Simulation summary

At the rev-vdW-DF2 level, GaIn₂Bi₂SbSe₉ in Cm (remark: doubtful: the cell and its end members may not have kept one structure) shows a Bi₂In₂Sb₂Se₉–Bi₂In₂Ga₂Se₉ mixing energy (C2/m endmembers as reference) of 0.042 meV atom⁻¹.